Simulation summary

| compound | symmetry | theory | remark | result |
|---|---|---|---|---|
| Mg3Zn5S8 | R3m | DFT-r2SCAN | - | calculated direct band gap 2.929 eV |
| ZrPt2S6 | C2/m, No. 12 | PET-OMAD-S+D3(BJ) (machine-learned potential) | doubtful: it relaxed to a cell whose proportions differ from the given one's by over 8% | Hill shear modulus 31.43 GPa; E_VRH 79.54 GPa; Voigt-Reuss-Hill Poisson ratio ν_VRH 0.265 |